DFT results

Formula  Symmetry  Case  Method  Remark  Formation energy E_f [eV]
FePdNi2  P4/mmm, no. 123  neutral nickel antisite on the palladium site (Ni_Pd), 32-atom supercell, referenced to the pure elements  MACE-MPA-0 (machine-learned potential)  -  0.00
La5Sb3  P63/mcm, no. 193  neutral interstitial hydrogen atom (H_i), 32-atom supercell, La-rich conditions  PET-OMat-S (machine-learned potential)  -  -0.72
TiSn2S3Se3  P3m1, no. 156  neutral sulfur antisite on the tin site (S_Sn) (site 1 of 2), 36-atom supercell, referenced to the pure elements  DFT-LDA  doubtful: it includes the strain energy of another functional's geometry  2.00
NbSiC2  R3m, no. 160  neutral interstitial oxygen atom (O_i), 28-atom supercell, referenced to the pure elements  r²SCAN  -  -1.43